DFT results

| formula | space group | system | method | remark | result |
|---|---|---|---|---|---|
| orthorhombic B2FeTi | Pmn2_1 | - | GGA-PBE | not the ground state | lattice constant a 3.017 Å; lattice constant b 5.583 Å; lattice constant c 4.384 Å; density 5.637 g/cm³; mean distance to the nearest neighbour 1.999 Å; shortest distance between two atoms 1.782 Å |
| PbF2 | Fm-3m | (111) surface, 13.6 Å film | optB88-vdW | - | surface energy 0.38 J/m2 |